Calculated properties

## B5PAs2Sb2 (space group Imm2), neutral interstitial O, 50-atom simulation cell, with respect to the elemental phases
LDA results
remark: doubtful: it includes the strain energy of another functional's geometry
formation energy: -2.33 eV

## Y6AuAg5 (space group P2/m), Zn-on-Au substitution, substitution level 1/4
r2SCAN results
density of states within about 0.4 eV of the Fermi level: 0.653 states/eV per atom